When interstitial Ti in C (Fd-3m) is calculated with G₀W₀@r²SCAN + r²SCAN relaxation energies (remark: a lower state may be missing; not converged with the cell's size; less sure for a partly filled d or f shell; the host's gap may be too narrow; not checked against measurements), the (1+/0) thermodynamic transition level above the valence band edge is 1.47 eV, the acceptor ionization energy (0/1-) is 4.24 eV and the (1-/2-) thermodynamic transition level above the valence band edge is 4.57 eV.
We ran LAK on r²SCAN geometries on an O atom (bonded to 3 Ga; 2.88 Å from the defect) at an O vacancy (charge +2; the missing O was bonded to 1 In and 2 Ga; nearest metals In at 1.8 Å, Ga at 2.1 Å, Ga at 2.9 Å, Zn at 3.2 Å and Ga at 3.3 Å) in amorphous InGaZnO_x (In/Ga/Zn molar ratio 1/2/1) (remark: such values missed their lab check; a learned potential made the glass) and found that its C_Q (e²qQ/h) of ¹⁷O is 3.14 MHz.
We ran ωB97M-V//ωB97X-D3(BJ) on the gas-phase dissociation TaCl3(NEtMe)⁺ → TaCl2(NEtMe)⁺ + Cl (remark: not checked against measurements) and found that its D(0 K) is 4.68 eV.
We ran r²SCAN+SOC on tetragonal molybdenum digermanide (r2SCAN-optimized geometry) and found that its a-axis ρ₀λ figure of merit in the constant-mean-free-path approximation is 66.0 ×10⁻¹⁶ Ω m², its product of bulk resistivity and electron mean free path for current along c, with constant mean free path is 43.4 ×10⁻¹⁶ Ω m² and its ρλ product (constant mean free path, from the direction-averaged conductivity) is 56.2 ×10⁻¹⁶ Ω m².
We ran HSE06 on a nitrogen-on-silicon antisite defect (NSi) in β-silicon nitride (M_tot = 0 μ_B at q = -3, M_tot = 1 μ_B at q = -4, metastable state at q = -3) (remark: one charge is never the lowest (negative U); the same atoms are lower as another defect; an unsure charge correction) and found that its ΔQ in the one-dimensional configuration coordinate diagram (-3/-4) is 3.95 amu^½ Å and its maximum atomic displacement between charge states -3 and -4 is 0.68 angstrom.
We ran optB88-vdW//rev-vdW-DF2 on the decomposition of chemisorbed or physisorbed Rh(C₂H₅)(CO)₂ to surface-bound Rh(C₂H₄)(CO)₂ and H on Al/Rh-terminated RhAl(110) (remark: the same calculation in rev-vdW-DF2 missed its lab check; the barrier may be too low, as DFT didn't follow the whole path) and found that its forward activation barrier from the adsorbed reactant is 0.47 eV.
We ran transition-state theory on optB88-vdW//r²SCAN+rVV10 on bis(cyclopentadienyl)ruthenium adsorbed on a full inhibitor layer of butylphosphonic acid (bound by BuPO3H2 → PC4H10O3* + ½ H2; 5.7 per nm²), less one molecule per cell, on clean Ru(0001) (1.57 nm² periodic slab model) (remark: not checked against measurements; the reference layer relaxed to a lower form; with estimated vibrations) and found that its Arrhenius activation energy of molecular desorption at 250 °C is 0.54 eV, its log10 of the rate constant for non-dissociative desorption in s⁻¹ at 150 °C is 9.8, its log10 of the rate constant for non-dissociative desorption in s⁻¹ at 250 °C is 11.1 and its log10 of the rate constant for non-dissociative desorption in s⁻¹ at 350 °C is 11.9.
When the aqueous conversion of [Sb(C2H6O7P2)(OH)(H2O)] (seesaw, singlet, ligand bound by 2 phosphoryl O, protonated at alcohol O and phosphoryl O ×2) to [Sb(C2H5O7P2)(H2O)2] (square pyramidal, singlet, ligand bound by 1 alcohol O and 2 phosphoryl O, protonated at phosphoryl O ×2) (balanced by liquid water; ligand, in any protonation state: 1-hydroxyethane-1,1-diphosphonate) is calculated with ωB97M-V/SMD//B3LYP-D4 with no outer waters (remark: not checked against measurements), the standard Gibbs energy change at 25 °C is 7.7 kJ/mol.
We ran DD-r²SCAN on technetium substituting for silicon (TcSi) in 4H-silicon carbide (P6₃mc, hexagonal) (lowest-energy configuration for each charge state) (remark: not checked against measurements) and found that its min eig(Pij), elastic dipole tensor, q = +1, EF − E_VBM = 0 (positive for expansion) is 3.2 eV, its middle eigenvalue of the elastic dipole tensor, charge state +1, EF at the valence band maximum (positive for lattice expansion) is 10.1 eV and its P1 in the +1 charge state for EF = Ev (elastic dipole principal values ordered P1 ≥ P2 ≥ P3, positive for dilatation of the crystal) is 10.1 eV.
We ran ωB97M-V/SMD//B3LYP-D4 with no outer waters on Au(NH₃)₄³⁺ (aq) (square-planar configuration, multiplicity 1) and found that its Au–N(ammine) Wiberg bond order is 0.43.
When a bilayer of H-WSTe (S-W-Te from the bottom) on WSe2 in AbA AbA stacking (sites lettered from the bottom, anions in capitals, strained to a common lattice) is calculated with r²SCAN+rVV10 (remark: not checked against measurements), the total energy minus that of the AbA BcB stacking sequence is 78.71 meV per unit cell, the vertical distance between the nearest atomic planes of adjacent layers is 3.780 angstrom and the Δφ (electrostatic potential in vacuum, above minus below) is 1418.7 mV.
We ran RPBE//rev-vdW-DF2 on an adlayer of NiCp on Ni/Si-terminated NiSi(111) (periodic surface cell of 1.16 square nanometres) (remark: not checked against measurements; a forced packing, past saturation) and found that its mean reaction energy per adsorbate for forming the adlayer from Ni(s), CH₄(g) and H₂(g), at 5.2 nm⁻² is 7.11 eV.
When the aqueous oxidation of the Ge-H bond of GeH(SiH3)(OH)-H (a cluster model of SiGe) by HO2⁻ (3 further explicit waters, etchant at 1 mol/L, multistep oxidation) is calculated with ωB97M-V/SMD//B3LYP-D4 (remark: this method missed its lab check; probably too high, as this functional overestimates saddles with a long O-O bond; ωB97M-V's barriers for Ge and SiGe are far above those from measured etch rates), the gas-phase electronic component of the free-energy barrier at 25 °C is -2.1 kJ/mol, the implicit solvation term in ΔG‡ (25 °C) is 64.4 kJ/mol, the ΔZPE term of the free-energy barrier ΔG‡ at 25 °C is 1.7 kJ/mol, the thermal enthalpy term in the activation free energy at 25 °C is 1.5 kJ/mol and the entropic contribution (−TΔS‡) to the Gibbs free energy of activation at 25 °C is 48.1 kJ/mol.
We ran HSE06 on r²SCAN geometries on an O atom (bonded to 3 Ga at 1.84 to 1.98 Å) in amorphous In-Ga oxide (In:Ga = 1:2) (defect-free, quenched sample 1) (remark: such values missed their lab check; a learned potential made the glass) and found that its C_Q (e²qQ/h) of ¹⁷O is 4.12 MHz.
We ran r2SCAN on a free-standing 1.36 nm thick (110) film of WSi2 (I4/mmm) (6 atomic layers, 300 K, current along [1-10]) (remark: not checked against measurements) and found that its ballistic electrical conductance per unit width with a rigid -0.2 eV shift of the Fermi level is 6.61 G₀/nm, its ballistic electrical conductance per unit width with a rigid -0.1 eV shift of the Fermi level is 6.74 G₀/nm, its ballistic electrical conductance per unit width with a rigid +0.1 eV shift of the Fermi level is 7.26 G₀/nm and its ballistic electrical conductance per unit width with a rigid +0.2 eV shift of the Fermi level is 7.26 G₀/nm.
We ran HSE06 (relaxed in HSE06) on H interstitial defect in amorphous InGaZnO₄, cooling rate = 270 K/ps (168-atom supercell, sample 2, EF at the CBM, referenced to ½H₂) (remark: a learned potential made the glass; not checked against measurements) and found that its E_form (q = +1, most stable site) is -1.16 eV and its lowest formation energy over sites at charge -1, considering only hydride configurations at -1 is 0.48 eV.
When the decomposition of chemisorbed or physisorbed SiH₂CH₂CHCH₂ to surface-bound SiHCH₂CHCH₂ and H on Co/Si-terminated CoSi(100) is calculated with rev-vdW-DF2, the Si-H bond length in the transition state (breaking bond) is 2.50 angstrom, the magnitude of the imaginary vibrational wavenumber at the saddle point, slab kept rigid is 302 1/cm, the net QTAIM charge on the adsorbate in the transition state is -0.08 e and the change in forward activation energy on including zero-point energy is -0.05 eV.
We ran optB86b-vdW on r²SCAN geometries on vacancy-mediated migration of gold in tetragonal molybdenum disilicide (I4/mmm, tetragonal) (Si sublattice, paired with V_Si, rich limits at the elemental references or the onset of spontaneous vacancy formation, other compounds not considered) (remark: the same calculation in r2SCAN missed its lab check; may not be converged with the cell's size; diffusion in real samples may be far faster) and found that its Ea for diffusion, equilibrium cv, Mo-rich is 2.40 eV and its Ea for diffusion, equilibrium cv, Si-rich is 3.09 eV.
When HfCl4 adsorbed on a full inhibitor layer of pivalic acid (bound by tBuCOOH + OH* → C5H9O2* + H2O; 2.8 per nm²), less one molecule per cell, on non-crystalline SiO₂ with 4.1 surface OH groups per square nanometer (1.45 nm² periodic slab model) is calculated with transition-state theory on optB88-vdW//r²SCAN+rVV10 (remark: not checked against measurements; one patch of a glass that a learned potential made; the slab has a lower form; with estimated vibrations), the Arrhenius activation energy of molecular desorption at 250 °C is 1.25 eV, the log10 of the rate constant for non-dissociative desorption in s⁻¹ at 150 °C is 2.6, the log10 of the rate constant for non-dissociative desorption in s⁻¹ at 250 °C is 5.4 and the log10 of the rate constant for non-dissociative desorption in s⁻¹ at 350 °C is 7.4.
When B2 IrAl is calculated with r²SCAN + Boltzmann transport with electron-phonon scattering (remark: this method missed its lab check on Hall coefficients for a constant mean free path), the weak-field ordinary Hall coefficient at 295 K is 2.70 ×10⁻¹⁰ m³/C and the μ_Hall (T = 295 K, e-ph scattering only) is 86 cm²/(V s).
We ran DD-r²SCAN on vacancy-mediated oxygen diffusion on the nitrogen sublattice in aluminum nitride (path: the lowest for long-range travel within one plane, charge +2) (remark: the pair may not be bound; a rival form or path lies close; not checked against measurements) and found that its ΔVm (> 0 if the migration barrier rises under compression) is 2.2 Å^3, its strain derivative of the migration barrier for biaxial strain in the (001) plane (tensile positive) is -58 meV/%, its minimum strain derivative of the migration barrier over orientations, uniaxial stress along [100] (tensile strain positive) is -71 meV/% and its largest (most positive) strain coefficient of the migration energy among orientations, under uniaxial tension along [100] is 80 meV/%.
We ran r²SCAN with HSE06 band edges + a hydrogenic model with r²SCAN's band mass on carbon substituting for gallium (CGa) in α-gallium oxide (R3̄c, rhombohedral) (at the chemical-potential limit giving the lowest formation energy, Δμ(C) = 0 eV, Δμ(Ga) = -2.11 eV (elemental references)) (remark: not checked against measurements) and found that its E_form at the VBM (q = 0) is 3.91 eV.
When an O atom (neighbours Ga at 1.79 Å (which has 4 O), In at 2.15 Å (6 O), In at 2.16 Å (6 O); 3.67 Å from the defect) at an O vacancy (charge 0; the missing O was bonded to 1 In and 2 Zn; nearest metals In at 1.2 Å, Zn at 2.3 Å, Zn at 2.4 Å, In at 3.0 Å and Zn at 3.1 Å) in amorphous InGaZnO_x (In/Ga/Zn molar ratio 2/1/3) is calculated with r²SCAN ΔSCF (remark: not checked against measurements; a learned potential made the glass; includes a lasting rearrangement of the glass), the core-electron binding energy shift ΔCEBE of O 1s from the O mean in the defect-free film is 0.01 eV.
When Al-doped monoclinic Hf₀.₅Zr₀.₅O₂ (P21/c) with Al on 6.25% of cation sites and charge-compensating vacancies on 1.56% of O sites (film constrained in plane to the (111) net of the polar phase, biaxially strained by -2%, own lowest-energy orientation, alloy modeled by one Hf₁₅Zr₁₅Al₂O₆₃ SQS) is calculated with PBEsol (remark: not checked against measurements; the monoclinic phase is strongly distorted), the tr(ε^S)/3 (static, relative) is 21.9, the clamped static ε⊥, with the long axis at approx. 55° and the twofold axis at approx. 55° to the film normal and the normal within its acute angle is 20.2, the ⟨ε∞⟩ is 5.01, the smallest principal value of εr^S (static) is 16.3, the intermediate principal static dielectric constant at constant strain is 21.4 and the maximum principal value of the clamped static dielectric tensor (constant strain) is 28.2.